First-principles data

## triclinic ordered WTe$_{1.5}$Se$_{1.5}$ [P$\bar{1}$]
PET-OMAD-S (machine-learned potential) results
remark: doubtful: it includes the strain energy of another functional's geometry
mixing energy relative to WTe$_{3}$ and WSe$_{3}$ in the Cmcm structure: 7.162 meV/atom